Simulation summary

| Formula | Space group | Case | Functional | Ionization potential (IP) [eV] |
|---|---|---|---|---|
| ordered K0.8Na0.2At | R-3m, #166 | (11-20) face, 5.0 Å film | DFT (r2SCAN) | 5.56 |
| Sn2HfF8 | - | free-standing 2D crystal | DFT (PBEsol) | 6.53 |
| ordered AlP0.6As0.4 | C2, #5 | (100) face, 13.2 Å film | HISS | 5.66 |
| ordered In0.5Ga0.5Sb | Pmc2_1, #26 | (110) face, 11.6 Å film | DFT (PBEsol) | 4.52 |